Simulation summary

Compound	Space group	System	Functional	Remark	Specific surface energy [J m-2]
Sc7Ru2Te2	Imm2	(010) surface	r2SCAN	-	0.74
MnFeSi2	P21	(010) surface	r2SCAN	-	1.88
Hf3Nb2Ga3	P63/mcm	(11-22) surface	r2SCAN	-	2.22
monoclinic calcium metasilicate (CaSiO3)	C2/c	(110) slab	r2SCAN	-	0.82
tetragonal CuGaGeTe4(112) surface	I-4	-	r2SCAN	may be polar	0.42
monoclinic Na4Sn3S8(11-1) surface	C2/c	-	r2SCAN	-	0.25
Pr3Sn	Pm-3m	(111) surface	r2SCAN	-	0.86
cubic Fe3Ge(221) surface	Pm-3m	-	r2SCAN	-	1.97
trigonal Zr3TaSe8(0001) surface	P-3m1	-	r2SCAN+D4	-	0.13
zinc-blende SnGe(211) surface	-	-	RPBE	-	0.62
monoclinic Rb2ZrTe3(010) surface	P2_1/c	-	r2SCAN+rVV10	-	0.28
hexagonal dicobalt germanide(11-20) surface	P6_3/mmc	-	r2SCAN	perhaps lowered by a distortion	1.41
Ta3In	Pm-3n	(100) surface	r2SCAN	-	2.09
orthorhombic Pt5In2(120) surface	Cccm	-	r2SCAN	-	1.30
tetragonal Cu6SnWS8(001) surface	P-4m2	-	r2SCAN	-	0.39
monoclinic Ni2V4O9(20-3) surface	Cc	-	r2SCAN	-	1.22